{"compound": "Li₃SmTb₂Te₆", "space_group": "C2/m", "method": "r2SCAN+rVV10 shifted to the HSE06 gap", "index of refraction at 589 nm for light polarized perpendicular to the ab-plane": 3.03, "b-axis refractive index at 589 nm": 3.30, "refractive index for 589 nm light polarised parallel to the a-axis": 3.30}
{"compound": "CaGa₂S₄", "space_group": "Fddd", "method": "r2SCAN shifted to the HSE06 gap", "refractive index for 589 nm light polarised parallel to the a-axis": 2.45, "b-axis refractive index at 589 nm": 2.33, "index of refraction along c at a wavelength of 589 nm": 2.28}
{"compound": "Rb3Hg2Br7", "space_group": "Cmmm", "method": "r2SCAN+rVV10 shifted to the HSE06 gap", "refractive index for 589 nm light polarised parallel to the a-axis": 2.33, "b-axis refractive index at 589 nm": 2.39, "index of refraction along c at a wavelength of 589 nm": 2.42}
{"compound": "Cs2KU2O7", "space_group": "Cmcm", "method": "r2SCAN+U shifted to the HSE06 gap", "refractive index for 589 nm light polarised parallel to the a-axis": 2.00, "b-axis refractive index at 589 nm": 2.02, "index of refraction along c at a wavelength of 589 nm": 2.00}
{"compound": "In2S3", "space_group": "Imm2", "method": "r2SCAN+rVV10 shifted to the HSE06 gap", "refractive index for 589 nm light polarised parallel to the a-axis": 2.52, "b-axis refractive index at 589 nm": 2.54, "index of refraction along c at a wavelength of 589 nm": 2.58, "expt.": "In2S3 (γ, P-3m1): refractive index 3.06 (300 K, As-doped), refractive index 2.84 (300 K, Sb-doped)"}
{"compound": "TlAgBeF₄", "space_group": "P2₁/m", "method": "r2SCAN shifted to the HSE06 gap", "index of refraction at 32° to the a-axis for a wavelength of 589 nm": 1.76, "b-axis refractive index at 589 nm": 1.79, "n at 589 nm along the indicatrix axis 24° from the crystallographic c axis": 1.80}
{"compound": "Zr₂Pt₂GaBi", "space_group": "I4̄2d", "method": "r2SCAN shifted to the HSE06 gap", "n⊥c (λ = 589 nm)": 5.71, "index of refraction along c at a wavelength of 589 nm": 5.94}
{"compound": "Li₅Ni₅Sn₂O₁₂", "space_group": "C2", "method": "r2SCAN+U shifted to the HSE06 gap", "index of refraction at 34° to the a-axis for a wavelength of 589 nm": 2.01, "n at 589 nm along the indicatrix axis 23° from the crystallographic c axis": 2.62, "b-axis refractive index at 589 nm": 2.73}
{"compound": "NaBi₂Cl₇", "space_group": "P1̄", "method": "r2SCAN+rVV10 shifted to the HSE06 gap", "index of refraction at 23° to the a-axis for a wavelength of 589 nm": 2.10, "n at 589 nm along the indicatrix axis 29° from the crystallographic c axis": 2.12, "real part of the refractive index at 589 nm with the electric field 3° off the b axis": 2.12}
{"compound": "Bi₄Cu₄S₉", "space_group": "Pnma", "method": "r2SCAN shifted to the HSE06 gap + SOC", "refractive index for 589 nm light polarised parallel to the a-axis": 4.27, "b-axis refractive index at 589 nm": 4.19, "index of refraction along c at a wavelength of 589 nm": 4.50}
{"compound": "CoRh₂TiO₆", "space_group": "R3", "method": "r2SCAN+U shifted to the HSE06 gap", "n⊥c (λ = 589 nm)": 3.01, "index of refraction along c at a wavelength of 589 nm": 3.05}
{"compound": "Na₃CoO₄", "space_group": "Fmm2", "method": "r2SCAN+U shifted to the HSE06 gap", "refractive index for 589 nm light polarised parallel to the a-axis": 2.54, "b-axis refractive index at 589 nm": 2.51, "index of refraction along c at a wavelength of 589 nm": 2.04}
{"compound": "KCuTeS₃", "space_group": "Cmcm", "method": "r2SCAN shifted to the HSE06 gap", "refractive index for 589 nm light polarised parallel to the a-axis": 4.09, "b-axis refractive index at 589 nm": 3.22, "index of refraction along c at a wavelength of 589 nm": 2.36}
{"compound": "MnI2", "space_group": "P-3m1", "method": "r2SCAN+U+rVV10 shifted to the HSE06 gap", "n⊥c (λ = 589 nm)": 2.29, "index of refraction along c at a wavelength of 589 nm": 2.23}
{"compound": "Sr₂SnSe₃", "space_group": "C2/c", "method": "r2SCAN+rVV10 shifted to the HSE06 gap", "index of refraction at 589 nm approximately perpendicular to the bc-plane": 2.90, "n at 589 nm along the indicatrix axis 3° from the crystallographic c axis": 2.91, "b-axis refractive index at 589 nm": 3.94}
{"compound": "BiNiSc2O6", "space_group": "R3", "method": "r2SCAN+U shifted to the HSE06 gap", "n⊥c (λ = 589 nm)": 2.87, "index of refraction along c at a wavelength of 589 nm": 2.28}
{"compound": "Fr₂PdSe₂", "space_group": "Immm", "method": "r2SCAN+rVV10 shifted to the HSE06 gap", "refractive index for 589 nm light polarised parallel to the a-axis": 3.25, "b-axis refractive index at 589 nm": 2.64, "index of refraction along c at a wavelength of 589 nm": 2.25}
{"compound": "CsRb2PuCl8", "space_group": "P2/m", "method": "r2SCAN+rVV10 shifted to the HSE06 gap", "refractive index for 589 nm light polarised parallel to the a-axis": 1.63, "b-axis refractive index at 589 nm": 1.66, "index of refraction at 589 nm for light polarized perpendicular to the ab-plane": 1.85}
{"compound": "Ho₂O₂(CN₂)", "space_group": "P3̄m1", "method": "r2SCAN shifted to the HSE06 gap", "n⊥c (λ = 589 nm)": 1.86, "index of refraction along c at a wavelength of 589 nm": 2.22}
{"compound": "Rb₃PaGe₂O₈", "space_group": "P3̄m1", "method": "r2SCAN shifted to the HSE06 gap", "n⊥c (λ = 589 nm)": 1.73, "index of refraction along c at a wavelength of 589 nm": 1.75}
{"compound": "RbNa₂AcCl₆", "space_group": "R3", "method": "r2SCAN+rVV10 shifted to the HSE06 gap", "n⊥c (λ = 589 nm)": 1.66, "index of refraction along c at a wavelength of 589 nm": 1.65}
{"compound": "ThOSe", "space_group": "P4/nmm", "method": "r2SCAN shifted to the HSE06 gap", "n⊥c (λ = 589 nm)": 2.94, "index of refraction along c at a wavelength of 589 nm": 2.76}
{"compound": "Ba₂Fe₂O₅", "space_group": "P4/mmm", "method": "r2SCAN+U shifted to the HSE06 gap", "n⊥c (λ = 589 nm)": 2.30, "index of refraction along c at a wavelength of 589 nm": 2.16}
{"compound": "Sr₂HgI₄", "space_group": "R3̄m", "method": "r2SCAN+rVV10 shifted to the HSE06 gap", "n⊥c (λ = 589 nm)": 1.99, "index of refraction along c at a wavelength of 589 nm": 2.00}